DFT results

We ran HSE06 on Sn_Ga+H near the a-SiO$_{2}$/a-InGaZnO$_{4}$ interface (model 2) (6.3 Å from interface 1 on the amorphous InGaZnO$_{4}$ side) (remark: one site in one model; shallow levels aren't counted) and found that its thermodynamically stable charge state for all Fermi levels in the gap of amorphous InGaZnO$_{4}$ is 2 e.